First-principles data

At the MACE-MPA-0 (machine-learned potential) level, PtPd2Ta (space group P4/mmm, No. 123) (remark: without LO-TO splitting) shows a highest optical phonon frequency at Γ of 208 cm^-1. At the r²SCAN+D3(BJ)-ATM level, AlHg2CuS4 (space group I-4, No. 82) shows a harmonic average of the effective mass of holes over crystal directions of 0.311 m₀. At the LDA level, AlCuPdIr (space group F-43m, No. 216) shows a cell volume per atom of 13 Å³ per atom. According to HSE06, Y2Cl3I3 (space group P-6, No. 174) (remark: doubtful: it includes the strain energy of another functional's geometry) has a formation enthalpy of -2.0 eV atom⁻¹. At the LDA level, CrNiAuPd (space group Pmmm) shows an average DOS within approximately ±0.4 eV of the Fermi level of 1.020 states/eV per atom, a spin polarisation in the vicinity of the Fermi level of 76.09 % and a highest spin moment of any atom of 3.088 μB. At the r²SCAN+D3(BJ) level, HfSnSe2Te2 (space group P-3m1) (-2.4% uniaxial strain along [0001]) shows an a-axis length of 3.902 Å, a lattice parameter c of 12.66 Å, a D_calc of 7.066 g/cc, a mean distance to the closest neighbouring atom of 2.799 Å, a shortest Hf–X distance (X in the first shell) of 2.866 Å and a largest Hf–ligand distance in the first coordination shell of 2.866 Å. According to PET-OMAD-S (machine-learned potential), Ga2Ru (space group I4/mmm, No. 139) has an incompressibility of 167 GPa. According to PET-OMAD-S (machine-learned potential), Ag2In2AuSb (space group R-3m, No. 166) has a cell volume per atom of 23 Å³ per atom.